DFT results

crystal; space group; functional; bulk elastic modulus [GPa]
Ba2Y2SbAs; Cmcm; MACE-MPA-0 (machine-learned potential); 27